DFT-PBE gives Se2Te2WZr [P2/m, No. 10] a density of states within about 0.2 eV of the Fermi level of 0.622 states/eV per atom.
DFT-PBEsol predicts that Ge3N8Sn3 [Pm, No. 6] (+2.25% biaxial strain in the (001) plane, other dimensions held) has a mean distance to the nearest neighbour of 1.915 Å, a shortest distance from Sn to its first shell of neighbours of 2.001 Å and a longest distance from Sn to its first shell of neighbours of 2.078 Å.
MS2 gives La3Tl [Pm-3m, No. 221] (-1.2% biaxial strain in the (001) plane) a density of states within about 0.2 eV of the Fermi level of 1.339 states/eV per atom and a mean Fermi velocity of 2.843 10⁵ m/s.
revPBE gives HfN2Zr [P4/mmm, No. 123] (remark: doubtful: it includes the strain energy of another functional's geometry) a formation energy of -1.56 eV per atom.
PET-OMAD-S (machine-learned potential) gives In2SbP [P-4m2] (on the lattice of In2AsP) a lowest optical phonon at the zone centre (negative if imaginary) of 30.45 cm⁻¹.
DFT-PBE predicts that O3SnZn2 [P63mc, No. 186] has a volume of 14.6 Å³ per atom.
SevenNet-0 (machine-learned potential) predicts that In2AlGaO6 [R3] (-1% biaxial strain in the (0001) plane) has a volume of 10.9 Å³ per atom.
HSE06@PBE predicts that AlAs2In7P6 [Pm, No. 6] has a calculated smallest direct gap of 1.499 eV.
PBE+U predicts that MnO (manganese(II) oxide) [P42/mmc, No. 131] (remark: not the ground state) has a net magnetic moment of 2.45 μB per atom.
PET-MAD-S 1.6 (machine-learned potential) predicts that HfN (hafnium nitride) [P63/mmc, No. 194] (+1.6% uniaxial strain along [0001]) has a lowest optical phonon at the zone centre (negative if imaginary) of 127.6 cm⁻¹.
DFT-PBEsol gives Ru3Pt [Imm2] (+1.5% biaxial strain in the (001) plane) a volume of 14.0 Å³ per atom.
PBEsol+U gives hcp scandium a density of states within about 0.2 eV of the Fermi level of 1.941 states/eV per atom and a mean Fermi velocity of 2.360 10⁵ m/s.
HSE06@PBE predicts that AgS2Y [R-3m, No. 166] (on the lattice of NaYS2) has a calculated band gap of 3.17 eV.
HSEsol predicts that FeLiO8S2 [C2/m, No. 12] (+1.5% biaxial strain in the (100) plane) has a calculated band gap of 3.03 eV.
SCAN predicts that TaHf2C3 [Immm] (remark: doubtful: it includes the strain energy of another functional's geometry) has a formation energy of -0.99 eV per atom.
MS2 gives a sheet of HfS2 (+0.75% biaxial strain in its plane) a hole mass (harmonic mean over directions) of 0.272 m_e, an energy relative to the unstrained cell of 1.026 meV/atom and a mean in-plane stress, positive in tension of 0.744 N/m.
DFT-PBE gives C5Si3Ti2 [P3m1, No. 156] (remark: doubtful) a mean electron effective mass of 0.93 electron masses.
MACE-MPA-0 (machine-learned potential) gives IrNiPt2Si4 [Pm, No. 6] (remark: without LO-TO splitting) a highest zone-center phonon frequency of 410 cm⁻¹.
DFT-PBE gives NaLiMo2O4 [C2/m] (+1.6% biaxial strain in the (100) plane, other dimensions held) (remark: doubtful) a density of states within about 0.2 eV of the Fermi level of 0.121 states/eV per atom.
DFT-PBE predicts that CNZr4 [P2/c, No. 13] has a density of states within about 0.4 eV of the Fermi level of 0.564 states/eV per atom.
DFT-PBE predicts that Ge2PdRu [P21, No. 4] (-1.2% biaxial strain in the (001) plane) has a longest distance from Pd to its first shell of neighbours of 3.084 Å and a strain normal to the (001) plane of 2.076 %.
In the lab, unstrained FeCl2 (hexagonal, R-3m) shows an ordered moment of 4.4 μB (for Fe, neutron diffraction). WC gives FeCl2 (ferrous chloride) [C2/m, No. 12] (+1% uniaxial strain along [010]) (remark: not the ground state) a largest spin moment on one atom of 3.467 μB.
DFT-r2SCAN predicts that HfO8TiV2 [Cm, No. 8] has a net magnetic moment of 0.17 μB per atom.
optB88-vdW gives Ag2Au3Pt4Sn3 [P-3m1, No. 164] a calculated band gap of 0.00 eV.